Relaxed structures from a DFT study of these cases:
- an O vacancy with added N near the interface of orthorhombic Hf0.5Zr0.5O2(100) on amorphous Al2O3
- an O vacancy near the interface of orthorhombic Hf0.5Zr0.5O2(100) on amorphous Al2O3

They can include metastable forms and reference structures, such as a clean host or a free molecule. Learned potentials proposed many of the starting structures, and made any amorphous part.

A periodic cell (Al54Hf25NO180Zr25, charge +4, net moment 1 μB), relaxed in HSE06:
285
Lattice="11.3069 0 0 0.0483 11.343 0 0 0 24.4208" pbc="T T T"
O 6.2 1.601 0.13
O 7.093 3.991 0.118
O 3.613 8.193 0.099
O 7.469 8.732 0.123
O 4.492 10.76 0.089
O 1.381 3.426 0.205
O 4.677 4.51 0.242
O 8.625 6.149 0.233
O 10.059 10.142 0.376
O 8.911 2.205 0.46
O 1.818 11.029 0.507
O 11.134 6.517 0.554
Zr 6.396 11.116 0.967
Zr 4.125 6.4 1.05
Zr 1.893 1.67 1.156
Zr 8.84 4.29 1.182
Zr 11.072 8.399 1.211
Hf 1.056 5.093 1.432
Hf 9.846 0.655 1.548
Hf 5.519 3.055 1.468
Hf 7.514 7.256 1.512
Hf 3.224 9.749 1.456
O 3.762 1.834 1.834
O 8.147 10.978 1.981
O 10.623 4.083 2.104
O 1.504 8.639 2.071
O 5.888 6.228 2.25
O 9.429 7.962 2.421
O 0.385 1.168 2.503
O 2.773 5.671 2.53
O 5.049 10.246 2.484
O 7.277 3.441 2.591
O 6.038 1.23 2.707
O 3.821 8.031 2.731
O 1.6 3.42 2.79
O 8.324 5.707 2.814
O 10.547 10.306 2.847
O 0.362 6.418 3.132
O 7.071 8.587 3.119
O 2.615 10.97 3.119
O 9.366 1.809 3.203
O 4.852 3.973 3.221
Zr 4.311 0.671 3.705
Zr 8.775 9.692 3.686
Zr 11.114 2.925 3.768
Zr 2.076 7.456 3.77
Zr 6.549 5.16 3.85
Hf 7.524 1.875 4.059
Hf 3.039 4.116 4.096
Hf 9.85 6.407 4.056
Hf 5.288 8.685 4.077
Hf 0.775 10.924 4.082
O 3.143 2.052 4.64
O 7.703 11.147 4.646
O 9.976 4.376 4.674
O 5.418 6.653 4.715
O 0.923 8.89 4.661
O 0.12 1.31 5.133
O 2.383 5.859 5.13
O 9.181 8.134 5.091
O 4.654 10.424 5.139
O 6.905 3.568 5.192
O 5.764 1.334 5.343
O 1.266 3.586 5.391
O 8.054 5.865 5.382
O 3.515 8.157 5.383
O 10.34 10.4 5.421
O 8.815 2.071 5.815
O 4.307 4.337 5.835
O 11.087 6.615 5.819
O 6.576 8.894 5.815
O 2.051 11.118 5.846
Zr 6.475 10.935 6.346
Zr 1.899 1.82 6.363
Zr 8.717 4.123 6.366
Zr 4.19 6.394 6.373
Zr 10.972 8.659 6.362
Hf 9.939 0.649 6.685
Hf 5.464 2.911 6.69
Hf 0.926 5.181 6.682
Hf 7.715 7.455 6.681
Hf 3.216 9.724 6.723
O 3.745 1.758 7.288
O 10.536 4.057 7.298
O 6.033 6.309 7.263
O 1.487 8.621 7.325
O 8.287 10.842 7.304
O 0.409 1.141 7.74
O 2.687 5.695 7.714
O 7.222 3.458 7.758
O 9.475 7.989 7.763
O 5.007 10.238 7.838
O 6.126 1.183 7.966
O 1.555 3.42 8.007
O 8.401 5.712 7.986
O 3.859 7.979 8.002
O 10.617 10.216 8.028
O 9.364 1.829 8.444
O 4.87 4.024 8.466
O 0.338 6.338 8.465
O 7.125 8.558 8.468
O 2.646 10.835 8.526
Zr 4.335 0.657 8.953
Zr 11.04 2.932 8.989
Zr 6.589 5.19 8.964
Zr 2.072 7.41 8.964
Zr 8.822 9.724 8.998
Hf 7.548 1.96 9.324
Hf 3.043 4.045 9.274
Hf 9.83 6.417 9.31
Hf 0.763 10.895 9.261
Hf 5.32 8.63 9.36
O 5.375 6.596 9.838
O 3.114 2.007 9.866
O 7.757 11.249 9.928
O 9.983 4.42 9.963
O 0.961 8.865 10.004
O 2.402 5.751 10.234
O 0.097 1.265 10.298
O 6.984 3.655 10.357
O 9.25 8.14 10.434
O 5.684 1.42 10.556
O 8.006 5.955 10.562
O 4.645 10.385 10.631
O 1.25 3.554 10.68
O 3.49 8.069 10.655
O 10.265 10.447 10.658
O 6.707 8.936 11.019
O 8.847 2.126 11.109
O 4.305 4.234 11.178
O 11.095 6.671 11.223
O 1.909 11.004 11.191
Zr 1.854 1.694 11.451
Zr 4.133 6.236 11.507
Zr 6.517 10.98 11.465
Zr 8.619 4.225 11.633
Zr 10.99 8.742 11.586
Hf 0.875 5.141 11.887
Hf 7.781 7.444 11.921
Hf 3.075 9.598 11.937
Hf 10.024 0.79 12.024
Hf 5.343 2.756 12.188
O 5.851 6.673 12.455
O 10.477 4.217 12.61
O 3.408 1.947 12.688
O 2.452 6.101 12.708
O 0.399 1.675 12.879
O 1.373 8.59 12.889
O 8.401 10.953 12.858
O 6.138 0.95 12.994
O 7.096 3.464 12.976
O 8.32 5.831 13.127
O 9.468 8.227 13.198
O 10.972 10.433 13.237
N 6.122 9.709 13.443
O 3.911 8.056 13.537
O 6.795 8.596 13.709
O 9.454 2.032 13.777
O 1.438 3.914 13.781
O 2.94 10.409 13.814
Al 11.003 3.03 13.855
Al 9.446 9.882 14.04
Al 2.882 2.828 14.141
O 4.435 3.666 14.129
Al 2.152 7.154 14.112
Al 5.478 7.328 14.113
Al 7.088 0.117 14.292
Al 7.943 2.715 14.302
Al 1.203 9.941 14.255
O 0.391 6.427 14.505
O 5.625 10.278 14.557
Al 10.186 7.345 14.706
Al 7.77 5.579 14.781
O 5.994 5.784 14.863
Al 3.907 9.356 15.021
O 7.118 1.551 15.298
Al 4.472 4.941 15.3
O 2.828 5.758 15.295
O 2.073 8.48 15.343
O 10.554 8.984 15.345
O 8.275 10.44 15.257
O 8.255 4.027 15.411
Al 1.046 4.931 15.389
O 10.936 3.778 15.505
O 2.321 2.162 15.576
O 8.858 6.691 15.64
O 5.104 8.057 15.705
O 0.91 10.967 15.713
Al 1.645 0.988 16.592
Al 9.555 3.784 16.633
O 3.477 9.988 16.623
Al 11.188 9.943 16.721
Al 7.367 1.854 17.024
O 4.406 4.816 17.042
Al 8.29 10.209 17.009
Al 2.407 8.649 17.115
O 1.17 5.222 17.198
Al 6.128 8.023 17.158
O 9.11 2.179 17.263
O 7.863 8.549 17.311
O 6.767 6.332 17.494
O 9.891 10.755 17.522
O 6.535 3.195 17.584
Al 2.893 5.598 17.591
Al 8.664 6.844 17.589
O 7.281 0.195 17.677
O 9.524 5.125 17.733
O 0.399 1.4 17.794
Al 5.967 4.755 17.91
O 3.161 7.318 17.911
O 0.919 9.172 17.899
O 2.684 0.605 17.973
O 5.445 9.346 18.085
Al 4.04 10.729 18.125
O 10.335 7.342 18.17
Al 10.061 1.087 18.364
Al 11.256 5.798 18.452
O 5.067 0.424 19.052
Al 1.545 1.166 19.251
Al 0.118 8.289 19.336
Al 6.852 0.16 19.409
O 3.142 5.264 19.368
O 1.158 6.857 19.433
O 3.404 9.627 19.606
O 5.888 4.843 19.662
O 10.219 2.204 19.805
O 1.63 2.919 19.761
O 8.054 6.707 19.816
Al 2.993 7.012 19.834
Al 5.143 9.112 19.789
O 8.886 0.236 19.86
O 10.771 4.854 19.927
O 4.96 7.399 19.959
O 0.517 11.193 19.994
O 6.879 1.657 20.34
Al 3.04 3.841 20.338
Al 9.047 5.181 20.322
O 9.925 8.857 20.259
O 4.463 2.851 20.446
O 8.115 3.746 20.355
Al 6.323 6.363 20.362
O 6.489 10.097 20.398
Al 4.403 1.112 20.524
Al 0.065 3.307 20.471
O 2.699 0.677 20.594
Al 8.636 2.025 20.643
Al 6.28 3.359 20.606
Al 2.09 10.322 20.726
Al 10.254 10.599 20.662
O 0.995 8.901 20.914
Al 8.926 7.721 21.261
O 9.244 6.041 21.825
O 3.012 7.185 21.77
O 4.99 0.333 22.007
O 2.489 4.329 21.985
O 6.382 6.229 22.1
O 7.728 8.718 22.07
Al 6.311 10.365 22.147
O 0.215 2.818 22.162
O 8.77 2.092 22.407
O 6.277 3.5 22.374
Al 0.268 8.208 22.392
O 2.819 10.114 22.374
O 10.326 10.604 22.399
O 0.442 6.443 22.467
O 5.277 8.901 22.46
Al 2.082 5.94 22.671
Al 3.58 8.568 22.803
Al 1.785 3.011 22.965
O 9.877 8.078 22.98
Al 3.618 0.163 23.143
Al 6.558 7.79 23.107
O 2.727 1.634 23.434
Al 10.195 2.522 23.44
Al 6.047 4.98 23.45
Al 10.089 6.068 23.436
Al 8.817 9.615 23.444
O 7.437 10.914 23.404
Al 7.372 2.485 23.501
O 0.825 9.011 23.825
Al 0.236 10.741 23.82
O 10.054 4.265 23.857
O 11.128 1.148 24.265
O 5.913 6.706 24.348
O 2.397 5.864 24.388

A periodic cell (Al54Hf25NO180Zr25, charge +3, net moment 2 μB), relaxed in HSE06:
285
Lattice="11.3069 0 0 0.0483 11.343 0 0 0 24.4208" pbc="T T T"
O 6.212 1.589 0.107
O 7.103 3.967 0.093
O 3.621 8.18 0.113
O 7.516 8.691 0.096
O 4.488 10.769 0.093
O 1.388 3.393 0.19
O 4.695 4.494 0.225
O 8.62 6.117 0.162
O 10.068 10.085 0.378
O 8.938 2.187 0.453
O 11.127 6.467 0.515
O 1.801 10.993 0.525
Zr 6.41 11.102 0.929
Zr 4.142 6.383 1.04
Zr 1.907 1.634 1.14
Zr 8.864 4.271 1.139
Zr 11.092 8.327 1.214
Hf 1.069 5.073 1.411
Hf 9.86 0.626 1.534
Hf 5.537 3.044 1.454
Hf 7.54 7.227 1.486
Hf 3.237 9.735 1.453
O 3.773 1.826 1.824
O 8.152 10.963 1.964
O 10.638 4.056 2.076
O 1.524 8.622 2.07
O 5.912 6.209 2.232
O 9.436 7.941 2.413
O 0.4 1.157 2.491
O 2.785 5.66 2.52
O 5.069 10.234 2.476
O 7.297 3.43 2.57
O 6.052 1.226 2.7
O 3.842 8.019 2.733
O 1.614 3.412 2.789
O 8.353 5.687 2.786
O 10.552 10.304 2.853
O 0.367 6.43 3.094
O 7.085 8.564 3.098
O 2.636 10.966 3.117
O 9.384 1.789 3.193
O 4.872 3.967 3.208
Zr 4.334 0.658 3.697
Zr 8.78 9.679 3.672
Zr 11.129 2.911 3.756
Zr 6.574 5.148 3.834
Zr 2.097 7.446 3.762
Hf 7.545 1.866 4.047
Hf 9.866 6.399 4.047
Hf 3.06 4.106 4.089
Hf 5.31 8.677 4.068
Hf 0.79 10.915 4.076
O 3.18 2.044 4.642
O 7.717 11.136 4.631
O 10.004 4.37 4.663
O 5.442 6.642 4.702
O 0.945 8.884 4.651
O 0.148 1.303 5.124
O 2.405 5.849 5.113
O 9.205 8.128 5.08
O 4.682 10.417 5.136
O 6.928 3.56 5.176
O 5.795 1.325 5.354
O 1.296 3.573 5.396
O 8.081 5.859 5.372
O 3.539 8.153 5.38
O 10.366 10.396 5.419
O 8.845 2.067 5.804
O 4.332 4.329 5.833
O 11.12 6.609 5.802
O 6.606 8.887 5.809
O 2.08 11.111 5.848
Zr 6.501 10.928 6.348
Zr 1.94 1.81 6.369
Zr 8.736 4.113 6.364
Zr 4.216 6.392 6.368
Zr 11.001 8.656 6.353
Hf 9.976 0.648 6.677
Hf 5.481 2.903 6.696
Hf 0.954 5.175 6.677
Hf 7.745 7.449 6.68
Hf 3.254 9.723 6.728
O 3.77 1.747 7.317
O 10.561 4.05 7.301
O 6.06 6.309 7.255
O 1.518 8.633 7.315
O 8.312 10.85 7.289
O 0.443 1.138 7.732
O 7.24 3.453 7.734
O 2.71 5.7 7.687
O 9.505 7.987 7.75
O 5.046 10.238 7.843
O 6.14 1.188 8
O 1.597 3.417 8.023
O 8.431 5.705 7.988
O 3.9 7.981 7.994
O 10.642 10.219 8.004
O 9.397 1.834 8.442
O 4.897 4.033 8.477
O 0.368 6.328 8.458
O 7.157 8.551 8.476
O 2.692 10.828 8.549
Zr 4.385 0.634 9.006
Zr 11.08 2.928 8.988
Zr 6.602 5.205 8.968
Zr 2.107 7.407 8.953
Zr 8.852 9.732 8.993
Hf 7.583 1.952 9.325
Hf 3.083 4.039 9.301
Hf 9.865 6.421 9.311
Hf 0.79 10.857 9.255
Hf 5.358 8.633 9.383
O 3.2 2.009 9.925
O 5.402 6.604 9.865
O 7.768 11.241 9.901
O 10.072 4.426 10.014
O 0.946 8.832 9.975
O 2.47 5.758 10.201
O 0.141 1.247 10.282
O 7.061 3.67 10.303
O 9.262 8.157 10.41
O 8.058 5.945 10.552
O 3.498 8.087 10.614
O 10.337 10.449 10.616
O 5.777 1.423 10.661
O 1.286 3.536 10.678
O 4.705 10.389 10.658
O 8.873 2.103 11.12
O 6.733 8.954 11.06
O 11.057 6.675 11.227
O 1.952 10.969 11.218
O 4.353 4.245 11.254
Zr 1.856 1.661 11.451
Zr 8.6 4.197 11.641
Zr 4.081 6.279 11.568
Zr 10.994 8.756 11.6
Zr 6.66 10.988 11.563
Hf 0.755 5.082 11.874
Hf 7.819 7.413 11.892
Hf 3.157 9.574 11.942
Hf 10.051 0.761 12.025
Hf 5.284 2.717 12.259
O 5.902 6.745 12.424
O 8.508 10.843 12.622
O 3.363 1.94 12.738
O 10.409 4.163 12.669
O 2.304 6.038 12.656
O 1.419 8.626 12.823
O 0.418 1.688 12.887
O 7.1 3.349 12.964
O 8.264 5.796 13.133
O 5.999 0.822 13.162
O 9.438 8.212 13.198
O 3.83 7.78 13.333
O 10.972 10.382 13.266
N 6.179 9.629 13.55
O 9.48 1.952 13.846
O 1.352 3.941 13.813
O 6.88 8.628 13.753
Al 10.982 3.006 13.938
O 3.089 10.321 13.861
Al 5.399 7.357 14.047
Al 9.326 9.935 14.008
Al 2.809 2.88 14.136
Al 2.119 7.148 14.063
O 4.393 3.667 14.156
Al 1.268 9.896 14.246
Al 7.96 2.647 14.325
O 0.302 6.442 14.512
Al 6.476 0.178 14.769
Al 7.712 5.582 14.794
Al 10.111 7.375 14.752
O 5.915 5.853 14.86
O 2.79 5.771 15.244
Al 4.113 9.783 15.241
O 8.046 10.53 15.179
Al 4.415 4.965 15.297
O 1.832 8.437 15.306
O 7.043 1.685 15.413
O 8.198 4.025 15.405
Al 0.991 4.982 15.402
O 10.29 9.039 15.411
O 2.181 2.199 15.524
O 5.144 8.301 15.55
O 10.857 3.857 15.588
O 8.821 6.64 15.695
O 0.897 10.971 15.652
O 5.159 11.123 15.79
Al 1.65 0.977 16.55
Al 9.439 3.874 16.705
O 3.225 9.949 16.72
Al 11.14 9.983 16.662
Al 8.276 10.235 16.925
O 4.38 4.787 17.035
Al 7.372 1.91 17.118
Al 6.089 8.077 17.095
Al 2.268 8.571 17.056
O 1.211 5.241 17.224
O 9.118 2.227 17.306
O 7.832 8.58 17.291
O 6.633 6.391 17.443
O 9.858 10.822 17.449
Al 4.387 11.045 17.547
O 7.317 0.217 17.688
O 6.495 3.197 17.723
Al 2.931 5.602 17.653
Al 8.557 6.846 17.698
O 2.86 0.772 17.824
O 0.449 1.299 17.806
O 3.184 7.319 17.812
Al 5.94 4.786 17.925
O 0.787 9.138 17.859
O 9.067 5.054 17.954
O 5.362 9.407 17.962
O 10.338 7.164 18.239
Al 10.083 1.088 18.347
Al 0.203 5.854 18.577
O 5.12 0.355 18.994
Al 1.674 1.092 19.188
Al 0.058 8.314 19.331
Al 6.929 0.111 19.422
O 3.137 5.332 19.418
O 1.242 6.983 19.459
O 5.887 4.872 19.678
O 8.01 6.774 19.697
Al 5.043 9.182 19.657
O 10.238 2.159 19.805
O 1.712 2.841 19.771
O 10.882 4.754 19.79
Al 3.084 7.23 19.845
O 8.889 0.211 19.874
O 5.041 7.444 19.879
O 3.262 9.17 19.878
Al 9.078 5.133 19.979
O 0.561 11.176 19.999
O 9.842 8.894 20.144
O 6.879 1.619 20.345
O 8.136 3.714 20.32
Al 3.088 3.849 20.324
Al 6.34 6.4 20.343
O 6.452 10.044 20.349
O 4.489 2.814 20.393
Al 0.125 3.228 20.438
O 2.8 0.51 20.478
Al 4.468 1.065 20.456
Al 8.645 2.008 20.634
Al 6.309 3.352 20.554
Al 10.288 10.575 20.664
Al 2.076 10.224 20.754
O 0.838 8.921 20.973
Al 8.918 7.697 21.156
O 9.329 5.998 21.575
O 3.046 7.169 21.819
O 5.012 0.29 21.971
O 2.532 4.29 21.984
O 7.744 8.707 22.03
O 0.238 2.78 22.143
O 6.438 6.232 22.081
Al 6.332 10.303 22.107
O 6.285 3.496 22.336
O 8.77 2.054 22.396
O 0.472 6.359 22.448
Al 0.273 8.115 22.422
O 2.784 10.101 22.427
O 10.287 10.569 22.409
O 5.3 8.89 22.526
Al 2.127 5.903 22.66
Al 3.601 8.561 22.809
O 9.867 7.992 22.904
Al 1.802 2.982 22.951
Al 3.648 0.141 23.111
Al 6.59 7.774 23.097
Al 10.063 6.008 23.3
O 2.736 1.597 23.408
Al 10.202 2.481 23.413
Al 6.069 4.972 23.422
Al 8.841 9.583 23.406
O 7.433 10.875 23.39
Al 7.365 2.476 23.459
O 10.035 4.232 23.788
O 0.807 8.949 23.839
Al 0.236 10.686 23.821
O 11.132 1.104 24.242
O 5.921 6.686 24.329
O 2.415 5.836 24.385

A periodic cell (Al54Hf25NO180Zr25, charge +3), relaxed in HSE06:
285
Lattice="11.3069 0 0 0.0483 11.343 0 0 0 24.4208" pbc="T T T"
O 6.207 1.58 0.117
O 7.094 3.959 0.101
O 3.616 8.173 0.103
O 7.509 8.68 0.088
O 4.479 10.763 0.083
O 1.383 3.387 0.191
O 4.688 4.484 0.228
O 8.616 6.107 0.158
O 10.058 10.081 0.374
O 8.926 2.182 0.452
O 11.121 6.458 0.515
O 1.789 10.99 0.518
Zr 6.399 11.09 0.927
Zr 4.134 6.377 1.036
Zr 1.898 1.626 1.138
Zr 8.858 4.264 1.139
Zr 11.081 8.322 1.205
Hf 1.063 5.064 1.412
Hf 3.224 9.728 1.438
Hf 9.847 0.623 1.532
Hf 5.527 3.035 1.459
Hf 7.531 7.216 1.478
O 3.765 1.822 1.819
O 8.141 10.957 1.957
O 10.628 4.053 2.081
O 1.512 8.614 2.063
O 5.903 6.203 2.233
O 9.429 7.931 2.405
O 0.386 1.153 2.49
O 2.778 5.652 2.521
O 5.056 10.224 2.458
O 7.287 3.423 2.584
O 6.037 1.221 2.719
O 3.829 8.008 2.718
O 1.603 3.407 2.795
O 8.345 5.679 2.783
O 10.536 10.299 2.85
O 0.36 6.418 3.096
O 7.075 8.563 3.073
O 2.62 10.967 3.1
O 9.368 1.784 3.196
O 4.863 3.961 3.213
Zr 4.314 0.651 3.694
Zr 8.764 9.671 3.66
Zr 11.115 2.907 3.76
Zr 6.567 5.136 3.834
Zr 2.086 7.439 3.754
Hf 9.859 6.387 4.042
Hf 5.3 8.667 4.043
Hf 7.533 1.862 4.063
Hf 3.051 4.099 4.093
Hf 0.774 10.919 4.067
O 3.171 2.041 4.638
O 0.94 8.886 4.643
O 7.715 11.134 4.62
O 9.996 4.363 4.675
O 5.436 6.632 4.702
O 0.132 1.304 5.123
O 2.397 5.844 5.118
O 9.198 8.12 5.068
O 4.669 10.405 5.098
O 6.911 3.557 5.203
O 5.8 1.311 5.4
O 1.288 3.57 5.405
O 8.073 5.846 5.368
O 3.53 8.142 5.359
O 10.359 10.398 5.423
O 8.835 2.071 5.816
O 4.324 4.319 5.842
O 11.113 6.607 5.798
O 6.61 8.885 5.76
O 2.07 11.121 5.822
Zr 10.992 8.657 6.344
Zr 6.502 10.9 6.339
Zr 1.929 1.81 6.371
Zr 8.721 4.108 6.38
Zr 4.206 6.381 6.359
Hf 9.965 0.65 6.685
Hf 5.471 2.898 6.733
Hf 0.937 5.173 6.681
Hf 7.744 7.448 6.657
Hf 3.235 9.723 6.681
O 3.753 1.754 7.307
O 10.548 4.054 7.316
O 6.049 6.323 7.26
O 1.501 8.641 7.299
O 8.3 10.872 7.287
O 0.426 1.146 7.736
O 2.697 5.697 7.7
O 9.504 7.983 7.736
O 7.239 3.45 7.79
O 5.015 10.242 7.762
O 1.58 3.417 8.04
O 8.411 5.717 7.991
O 3.869 7.983 7.967
O 10.63 10.229 8.015
O 6.101 1.205 8.114
O 7.152 8.597 8.38
O 9.381 1.834 8.468
O 4.881 4.068 8.471
O 0.36 6.338 8.458
O 2.67 10.848 8.501
Zr 4.336 0.608 9.008
Zr 11.065 2.92 9.005
Zr 6.579 5.219 8.975
Zr 2.088 7.441 8.952
Zr 8.846 9.719 8.982
Hf 3.054 4.111 9.288
Hf 9.858 6.428 9.307
Hf 5.347 8.65 9.296
Hf 0.79 10.861 9.267
Hf 7.582 1.941 9.402
O 5.383 6.636 9.845
O 0.916 8.844 9.95
O 7.823 11.241 9.92
O 3.308 2.08 9.959
O 10.047 4.429 10.012
O 2.436 5.824 10.22
O 0.2 1.254 10.298
O 6.946 3.664 10.401
O 9.284 8.159 10.399
O 4.771 10.39 10.49
O 8.052 5.943 10.552
O 3.497 8.174 10.63
O 1.319 3.555 10.693
O 10.373 10.463 10.652
O 5.879 1.355 10.932
O 6.797 8.913 10.881
O 8.934 2.142 11.12
O 4.338 4.389 11.179
O 11.055 6.674 11.246
O 2.101 11.002 11.187
Zr 1.925 1.668 11.466
Zr 4.07 6.415 11.573
Zr 11.038 8.753 11.61
Zr 6.714 10.817 11.556
Zr 8.634 4.203 11.65
Hf 0.793 5.108 11.894
Hf 7.809 7.422 11.883
Hf 10.093 0.768 12.041
Hf 3.35 9.666 12.048
Hf 5.292 2.951 12.097
O 5.926 6.81 12.41
O 3.484 2.009 12.711
O 10.444 4.16 12.669
O 2.334 6.068 12.675
O 8.524 10.911 12.663
O 1.464 8.661 12.799
O 0.478 1.681 12.894
O 7.111 3.234 12.969
O 8.251 5.764 13.119
O 9.352 8.222 13.229
O 10.957 10.369 13.277
O 3.844 7.845 13.358
N 5.364 10.005 13.368
O 6.475 9.1 13.467
O 5.936 11.326 13.453
O 1.402 3.942 13.831
O 9.541 1.958 13.863
Al 11.039 3.009 13.94
O 2.936 10.455 13.914
Al 2.117 7.21 14.049
Al 5.502 7.581 14.014
Al 9.311 9.924 14.021
Al 2.9 2.913 14.143
O 4.427 3.812 14.083
Al 8.02 2.646 14.335
Al 1.239 9.93 14.253
O 0.282 6.438 14.462
Al 7.707 5.605 14.797
O 5.947 5.993 14.824
Al 10.108 7.38 14.764
Al 6.592 0.039 15.102
Al 4.186 9.9 15.14
Al 4.439 5.109 15.241
O 2.78 5.843 15.25
O 1.737 8.444 15.304
O 8.107 10.427 15.29
O 7.09 1.651 15.378
O 8.201 4.035 15.4
Al 1.006 5.019 15.388
O 10.296 9.029 15.429
O 2.299 2.158 15.507
O 10.882 3.869 15.58
O 5.219 8.391 15.573
O 8.823 6.644 15.702
O 0.854 11.002 15.67
O 5.168 11.185 15.946
Al 1.671 0.978 16.541
O 3.247 9.93 16.635
Al 9.461 3.882 16.693
Al 11.175 9.956 16.673
O 4.401 4.827 16.975
Al 2.293 8.57 17.011
Al 8.36 10.174 17.039
Al 7.395 1.915 17.113
Al 6.092 8.079 17.112
O 1.218 5.248 17.213
O 9.136 2.225 17.287
O 6.641 6.383 17.446
O 7.848 8.552 17.383
O 9.921 10.8 17.518
Al 2.945 5.61 17.623
Al 4.354 10.986 17.585
O 7.347 0.203 17.669
O 6.49 3.192 17.68
Al 8.559 6.826 17.724
O 0.47 1.365 17.794
O 3.186 7.325 17.812
O 2.832 0.704 17.851
Al 5.936 4.78 17.903
O 0.827 9.121 17.869
O 9.077 5.04 17.955
O 5.353 9.384 18.007
O 10.35 7.152 18.244
Al 10.122 1.104 18.341
Al 0.218 5.845 18.58
O 5.119 0.355 18.997
Al 1.667 1.088 19.191
Al 0.075 8.304 19.33
Al 6.914 0.11 19.416
O 3.149 5.317 19.389
O 1.249 6.966 19.478
O 5.892 4.849 19.661
O 8.018 6.748 19.703
Al 5.053 9.155 19.697
O 10.237 2.15 19.81
O 1.715 2.835 19.779
O 10.887 4.744 19.79
Al 3.087 7.219 19.834
O 8.871 0.202 19.885
O 5.042 7.417 19.893
O 3.273 9.163 19.896
Al 9.086 5.118 19.986
O 0.55 11.175 19.983
O 9.847 8.88 20.14
O 6.874 1.619 20.335
O 8.138 3.703 20.324
Al 3.089 3.848 20.317
Al 6.344 6.372 20.34
O 4.486 2.81 20.398
Al 0.127 3.219 20.441
O 6.458 10.045 20.357
O 2.791 0.51 20.493
Al 4.461 1.061 20.455
Al 8.641 1.992 20.635
Al 6.307 3.343 20.561
Al 10.279 10.567 20.654
Al 2.076 10.22 20.752
O 0.839 8.921 20.972
Al 8.923 7.684 21.156
O 9.334 5.986 21.58
O 3.046 7.16 21.816
O 5.008 0.29 21.971
O 2.53 4.289 21.979
O 7.744 8.69 22.026
O 0.235 2.776 22.146
O 6.437 6.213 22.079
Al 6.326 10.306 22.11
O 6.284 3.483 22.342
O 8.765 2.044 22.398
Al 0.272 8.112 22.418
O 2.778 10.095 22.428
O 10.283 10.561 22.401
O 0.471 6.356 22.451
O 5.298 8.883 22.512
Al 2.125 5.899 22.659
Al 3.598 8.556 22.799
Al 1.801 2.982 22.949
O 9.867 7.985 22.907
Al 3.639 0.14 23.103
Al 6.586 7.761 23.087
Al 10.064 6.001 23.302
O 2.729 1.594 23.41
Al 10.198 2.475 23.41
Al 6.063 4.96 23.424
Al 8.835 9.573 23.4
O 7.428 10.868 23.39
Al 7.364 2.465 23.469
O 10.033 4.223 23.793
O 0.801 8.946 23.837
Al 0.225 10.682 23.816
O 11.12 1.099 24.242
O 5.913 6.677 24.324
O 2.409 5.828 24.386
